r2SCAN+rVV10//rev-vdW-DF2 gives an adlayer of CHC on Sc/Si-terminated ScSi(010) (axes c < a < b) (1.16 nm² cell) (remark: not checked against measurements; the surface itself rearranges; at best metastable in rev-vdW-DF2) an integral formation energy per adsorbate at 9.5 nm⁻², CH<sub>4</sub>(g)/H<sub>2</sub>(g) references of 3.99 eV.
ωB97M-V/SMD//B3LYP-D4 with no outer waters predicts that the reaction [Hg(NH<sub>3</sub>)<sub>5</sub>]²⁺ + NH<sub>3</sub> ⇌ [Hg(NH<sub>3</sub>)<sub>6</sub>]²⁺ in aqueous solution (remark: this method missed its lab check; the method's mean absolute error on like measurements is 8.1 log units) has a decadic logarithm of the complexation constant at 25 °C of -2.3 and a standard molar Gibbs energy of reaction at 25 °C of 13.0 kJ mol⁻¹.
ωB97M-V//ωB97X-D3(BJ) gives the electron-induced heterolytic cleavage BFI → BF⁺ + I⁻ in the gas phase (remark: not checked against measurements) a thermodynamic threshold (T = 0 K) of 9.24 eV.
r2SCAN + T-matrix and Boltzmann transport gives a molybdenum interstitial defect in cubic diamond (C) (neutral) (remark: this method missed its lab check) a k<sub>L</sub> (300 K, defect conc. 1e17 cm⁻³) of 2310 W/(m K), a lattice thermal conductivity at room temperature for a defect concentration of 1 × 10¹⁸ cm⁻³ of 2080 W/(m K), a lattice thermal conductivity (LTC) with 1 × 10^19 defects/cm^3 at room temperature of 1290 W/(m K) and a lattice thermal conductivity at room temperature for a defect concentration of 1 × 10²⁰ cm⁻³ of 402 W/(m K).
r2SCAN gives a hydrogen interstitial defect in zinc-blende BN (charge -1, C3v symmetry, local vibrational mode: the 2nd highest of 2, a bend or wag of H across its bond to B, 2-fold degenerate) a harmonic frequency of 1925 cm-1, a harmonic vibrational frequency ω calculated with the smaller number of displacements used for comparing DFT functionals of 1929 cm-1 and a harmonic frequency with the defect's H replaced by D of 1413 cm-1.
ωB97M-V//ωB97X-D3(BJ) gives gaseous CoF(CO)3 (name: tricarbonylfluorocobalt) (remark: not checked against measurements; the double hybrid and the other functionals disagree; a ground state's spin is unsure; spin-contaminated) an electron affinity at the fixed neutral geometry of 0.81 eV.
RPBE//r2SCAN+rVV10 gives the removal of one surface atom as PH3(g) on H-adsorbed InP(110) (θ = 10.9 H/nm², initially adsorbate-free surface) (1.47 nm² cell) (remark: not checked against measurements; a rebuilt layer, which a real surface needn't reach; an upper bound) a removal energy of the most easily removed site found, with surface species providing any ligands of 0.29 eV.
CCSD(T)//ωB97X-D3(BJ) predicts that the production of SiH<sub>3</sub>O⁻ plus SiCl by dissociative attachment of a free electron to vapor-phase SiCl(OSiH<sub>3</sub>) (remark: not checked against measurements) has a thermodynamic threshold (T = 0 K) of 2.27 eV.
rev-vdW-DF2 predicts that SiClF adsorbate on TaSi<sub>2</sub>(10-12), Si-terminated has an adsorbate net charge from Bader charge analysis of -0.19 e, an adsorbate-induced work function change, one adsorbate per 1.53 nm² of 0.13 eV and a maximum harmonic vibrational wavenumber of the adsorbate of 827 cm-1.
r2SCAN predicts that near-interfacial H_i defect in an a-HfO<sub>2</sub>/a-Al<sub>2</sub>O<sub>3</sub> stack (1.4 Å into the amorphous Al2O3 from interface 2, bonded to 1 O at charge +1, bonded to 2 Hf at charge -1, Fermi level at the VBM of amorphous HfO2, against H2 molecules) (remark: one site in one model; not converged with the cell's size; its depth differs with its charge; not checked against measurements) has a formation energy of the -1 charge state of 3.01 eV.
r2SCAN-D4//PBE0-D3(BJ) gives the gas-phase reaction MoCl(OH)4 → MoCl(OH)3 + OH (remark: not checked against measurements) a BDE at 298 K of 325.6 kJ mol⁻¹.
rev-vdW-DF2//r2SCAN+rVV10 gives tetrakis(dimethylamido)titanium adsorbed on a full inhibitor layer of acetylacetone (enol) (bound by Hacac + NH2* → C5H7O2* + NH3; 3.4 per nm²) on amorphous Si<sub>3</sub>N<sub>4</sub> with 4.3×10¹⁴ cm⁻² NH<sub>2</sub> and 4.3×10¹⁴ cm⁻² NH (1.16 nm² cell) (remark: not checked against measurements; one patch of a glass that a learned potential made; the slab has a lower form) an adsorption energy for molecular (undissociated) adsorption, negative if favourable of -0.66 eV.